Calculated properties

Crystal; Case; Method; Remark; Result
gaseous EtPO3H2; name: ethylphosphonic acid; binary-encounter-Bethe (BEB) theory on G0W0 levels//ωB97X-D3(BJ); this method missed its lab check; peak electron-impact total ionization cross section (TICS) 13.9 Å²
gaseous SiH2(OEt); name: ethoxodihydridosilicon; binary-encounter-Bethe (BEB) theory on Hartree-Fock orbitals with an ωB97M-V threshold; this method missed its lab check; peak electron-impact total ionization cross section (TICS) 10.5 Å²
gaseous TiCpBr2; name: dibromo(cyclopentadienyl)titanium; binary-encounter-Bethe (BEB) theory on G0W0 levels//ωB97X-D3(BJ); not checked against measurements; "peak electron-impact total ionization cross section (TICS) 23.9 Å²; electron impact energy at maximum σ_ion 68 eV"
gaseous Cr(CO)5(N2); name: pentacarbonyl(dinitrogen)chromium; binary-encounter-Bethe (BEB) theory on Hartree-Fock orbitals with an ωB97M-V threshold; "not checked against measurements; its ionization threshold is unsure"; "peak electron-impact total ionization cross section (TICS) 18.8 Å²; electron impact energy at maximum σ_ion 100 eV"
gaseous CH2Cl; name: chloromethyl radical; binary-encounter-Bethe (BEB) theory on G0W0 levels//ωB97X-D3(BJ); this method missed its lab check; peak electron-impact total ionization cross section (TICS) 6.29 Å²
gaseous SnEt2Cl2; name: dichlorodiethyltin; binary-encounter-Bethe (BEB) theory on Hartree-Fock orbitals with an ωB97M-V threshold; this method missed its lab check; peak electron-impact total ionization cross section (TICS) 20.5 Å²
gaseous SiMe4; name: tetramethylsilane; binary-encounter-Bethe (BEB) theory on G0W0 levels//ωB97X-D3(BJ); this method missed its lab check; peak electron-impact total ionization cross section (TICS) 16.5 Å²
gaseous GeMe3(OtBu); name: (tert-butoxy)trimethylgermane; binary-encounter-Bethe (BEB) theory on G0W0 levels//ωB97X-D3(BJ); this method missed its lab check; peak electron-impact total ionization cross section (TICS) 26.8 Å²
gaseous BHEt; name: ethylhydridoboron; binary-encounter-Bethe (BEB) theory on Hartree-Fock orbitals with an ωB97M-V threshold; this method missed its lab check; peak electron-impact total ionization cross section (TICS) 8.12 Å²
gaseous SiH3(nBu); name: butylsilane; binary-encounter-Bethe (BEB) theory on G0W0 levels//ωB97X-D3(BJ); this method missed its lab check; peak electron-impact total ionization cross section (TICS) 16.3 Å²
gaseous PH2(OtBu); name: (tert-butoxy)phosphine; binary-encounter-Bethe (BEB) theory on G0W0 levels//ωB97X-D3(BJ); this method missed its lab check; peak electron-impact total ionization cross section (TICS) 17.4 Å²
gaseous GeI4; name: germanium tetraiodide; binary-encounter-Bethe (BEB) theory on G0W0 levels//ωB97X-D3(BJ); this method missed its lab check; peak electron-impact total ionization cross section (TICS) 25.5 Å²
gaseous AlH2F; name: fluorodihydridoaluminium; binary-encounter-Bethe (BEB) theory on G0W0 levels//ωB97X-D3(BJ); this method missed its lab check; peak electron-impact total ionization cross section (TICS) 4.64 Å²
gaseous RhCp(N2); name: (cyclopentadienyl)(dinitrogen)rhodium; binary-encounter-Bethe (BEB) theory on G0W0 levels//ωB97X-D3(BJ); "not checked against measurements; a ground state's spin is unsure"; "peak electron-impact total ionization cross section (TICS) 23.0 Å²; electron impact energy at maximum σ_ion 74 eV"
gaseous AlMe2(dmp); name: (3-dimethylaminopropyl)dimethylaluminium; binary-encounter-Bethe (BEB) theory on Hartree-Fock orbitals with an ωB97M-V threshold; this method missed its lab check; peak electron-impact total ionization cross section (TICS) 24.2 Å²
gaseous BOF; name: fluorooxoboron; binary-encounter-Bethe (BEB) theory on Hartree-Fock orbitals with an ωB97M-V threshold; this method missed its lab check; peak electron-impact total ionization cross section (TICS) 3.76 Å²